Simulation summary

Within RPBE//rev-vdW-DF2, Nb$_3$B$_2$ in P4/mbm (remark: not checked against measurements) is found to have a free energy of formation at 200 °C from harmonic phonons of -0.638 eV/atom, a free energy of formation at 300 °C from harmonic phonons of -0.633 eV/atom and a free energy of formation at 400 °C from harmonic phonons of -0.628 eV/atom.

Within r2SCAN meta-GGA, a N-on-Ge substitution in zinc-blende GeSi (ordered structure, neutral defect with 1 unpaired electron, N relaxed off-site) is found to have a smallest eigenvalue of the on-site force-constant matrix of N of 5.0 eV/Å², an intermediate principal on-site spring constant k$_{mid}$ of nitrogen of 17.4 eV/Å² and a largest eigenvalue of the on-site force-constant matrix of N of 17.4 eV/Å².

Within r2SCAN meta-GGA, polar orthorhombic (Pca21) Hf0.5Zr0.5O2 (clamped to the polar phase's (001) plane at +2% biaxial strain, in its own lowest orientation, one quasi-random Hf16Zr16O64 cell) (remark: not checked against measurements) is found to have a smallest of the three pseudocubic lattice parameters of 4.995 Å, an intermediate edge length of the pseudocubic cell of 5.152 Å and a long-axis lattice parameter of the pseudocubic cell of 5.372 Å.

a pair of neutral Al and Re atoms in vacuum (lowest unrestricted SCF solution located) was studied in scalar-relativistic LDA (remark: unlike r2SCAN's), where its difference between the numbers of majority- and minority-spin electrons at 1.5 Å equals 2.

the reaction SiH2Cl2* → SiHCl2* + H* on Si-terminated TaSi2(10-12) was studied in RPBE//rev-vdW-DF2, where its barrier height from the adsorbed reactant to the transition state equals 0.06 eV and its apparent activation barrier, referenced to the gas-phase reactant equals 0.08 eV.

Within ωB97X-D3(BJ), gaseous GaOBr (name: bromooxogallium) is found to have a ZPE of 0.099 eV.

An O atom (neighbours Zn at 1.85 Å (which has 3 O), Ga at 1.90 Å (4 O), In at 2.12 Å (3 O); 2.68 Å from the defect) at an O vacancy (charge 0; the missing O was bonded to 2 In and 1 Zn; nearest metals In at 2.1 Å, In at 2.2 Å, Zn at 2.5 Å, Zn at 2.8 Å and Zn at 3.6 Å) in low-density a-InGaZnO$_4$ (ρ = 4.75 g/cm³) was studied in r2SCAN meta-GGA (remark: such values missed their lab check; a learned potential made the glass), where its C_Q (e²qQ/h) of ¹⁷O equals 4.88 MHz and its asymmetry parameter η of the electric field gradient tensor equals 0.76.

Within HSE06-D3(BJ)//r2SCAN+rVV10, H2 adsorbed on a full inhibitor layer of bis(dimethylamino)dimethylsilane (bound by SiMe2(NMe2)2 + H* → SiC4H12N* + C2H7N; 0.7 per nm²) on methylated amorphous SiO$_2$ with 2.8 Si-CH$_3$/nm² and 1.4 OH/nm² (model of SiOCH) (lateral cell area: 1.45 nm²) (remark: r2SCAN+rVV10 missed its lab check on layers' densities and losses; one patch of a glass that a learned potential made; the slab may have a lower form) is found to have a non-dissociative adsorption energy (negative if bound) of -0.07 eV.

titanium at the commensurate interface between Cu(111) and the Ta-terminated (0001) surface of trigonal Ta$_2$N (most stable site, solute coverage 1 atom per 0.72 nm², 13:9 coincidence cell, 13.9° rotation, Ta$_2$N strained -1.2% and -1.2%) was studied in r2SCAN meta-GGA (remark: an idealized interface, with no sites tried inside the Ta2N), where its r$_{min}$(Ti–Cu) measured from the solute equals 2.49 Å, its r$_{min}$(Ti–Ta) measured from the solute equals 2.66 Å, its Bader charge of the Ti solute equals 1.26 e, its on-site moment of the Ti solute by Hirshfeld population analysis equals 0.00 Bohr magnetons and its Voronoi atomic volume of segregated Ti equals 13.3 Å³.

Within r2SCAN on HSE06 geometries, N at an interstitial site in 3C-SiC (3C polytype, charge +2, spin 1/2, about C2v symmetry, nucleus: Si with 4 C at 1.86 to 1.89 Å, 5.3 Å from the atom with the most spin, mean of 4 alike) is found to have an atomic spin population (Voronoi partitioning) of 0.006 electrons.

Within a mean-field microkinetic model on r2SCAN+rVV10//rev-vdW-DF2 (worse than guessing on published processes), thermal ALD of WSi2 on Si-terminated tetragonal WSi2(112) from WOCl4, then SiH2I2 (doses: 10 Pa for 2 s then 100 Pa for 10 s, with 5 s purges) (remark: this model missed its lab check; some by-products' volatility is assumed; saturation is unsure, as dense layers rebuild the surface; no growth of WSi2, with solid SiO2 favoured; that may be false, as this functional puts deposition too far uphill) is found to have a net GPC (Si, 100 °C) of 0.00 atoms/nm², a net GPC (W, 100 °C) of 0.00 atoms/nm², a net GPC (Si, 200 °C) of 0.00 atoms/nm² and a net GPC (W, 200 °C) of 0.00 atoms/nm².

An O atom (bonded to 3 In and 1 Zn at 2.06 to 2.23 Å) in non-crystalline In–Ga–Zn oxide with [In]:[Ga]:[Zn] = 5:1:3 (pristine, quenched model 4) was studied in r2SCAN with semicore states (remark: such values missed their lab check; a learned potential made the glass; the sign means little, as η is near 1), where its C_Q (e²qQ/h) of ¹⁷O equals 1.07 MHz.

Within HSE06-D3(BJ)//r2SCAN+rVV10, the reaction O-H* + Hf(NMe2)4 → O-Hf(NMe2)3* + HNMe2 (Hf(NMe2)4 = tetrakis(dimethylamido)hafnium) on OH-terminated amorphous HfO$_2$ (6.7 OH nm⁻²) (lateral cell area: 1.19 nm²) (remark: r2SCAN+rVV10 missed its lab check on barriers; a lower path may exist; includes a rearrangement of the surface; one patch of a glass that a learned potential made) is found to have an activation energy from the adsorbed state of 0.04 eV.

*Si$_3$H$_8$ + *Cl → *SiH$_3$SiH$_2$SiH$_2$ + *HCl on the mixed Ni/Si-terminated NiSi(111) surface was studied in harmonic transition-state theory on optB88-vdW//rev-vdW-DF2 (remark: the same calculation in rev-vdW-DF2 missed its lab check on barriers), where its log₁₀(k$_1$/s⁻¹), forward step, per site with θ = 1 for each adsorbed reactant, T = 200 °C equals -2.1, its log₁₀(k$_1$/s⁻¹), forward step, per site with θ = 1 for each adsorbed reactant, T = 300 °C equals 0.3, its log₁₀(k$_1$/s⁻¹), forward step, per site with θ = 1 for each adsorbed reactant, T = 400 °C equals 2.0 and its common logarithm of the rate constant of the back reaction in s⁻¹ per site, at 300 °C and unit coverages equals 7.2.

Within optB88-vdW//rev-vdW-DF2, an adlayer of NH2 on Si-terminated tetragonal MoSi2(112) (1.24 nm² cell) (remark: not checked against measurements) is found to have an E$_{form}$ per adsorbate (mean, 0.8 nm⁻², reference states NH$_3$(g), H$_2$(g)) of -1.05 eV.

A Zn atom (neighbours O at 1.85, 2.02 and 2.07 Å; H at 1.67 Å; nearest metal Ga at 2.75 Å; 1.67 Å from the defect) at interstitial H (charge 0; as H on metal; nearest metals Zn at 1.7 Å, Zn at 1.8 Å, Zn at 3.1 Å, Zn at 3.3 Å and Ga at 3.3 Å) in a-GaZnO (Ga:Zn = 1:5) was studied in r2SCAN meta-GGA (remark: a learned potential made the glass; the structure isn't a minimum in HSE06; this form is never the stable one in HSE06), where its l = 0 component of the spin population in the atom's PAW augmentation sphere equals 0.002 electrons, its p component of the local spin magnetization in the PAW sphere equals 0.013 electrons and its net spin of d character in the atom's projector augmented-wave sphere equals 0.036 electrons.